{"compound": "a single Bi adatom on Si(111), with one H on each top Si atom", "system": "unreacted with the surface", "method": "rev-vdW-DF2", "remark": "the same calculation in r2SCAN+rVV10 missed its lab check; rests on an intact structure that is metastable against reacting with the surface", "binding energy against the free atom (positive if bound) [eV]": 0.21}
{"compound": "one Ir adatom on F/TiN(111) (θ_F = 1 ML, F on the sites of the next N layer)", "system": "including any reaction with the surface", "method": "GGA-PBEsol", "remark": "the same calculation in r2SCAN+rVV10 missed its lab check; it reacts with the surface, and a lower structure may well be missing; an idealized termination", "binding energy against the free atom (positive if bound) [eV]": 5.41}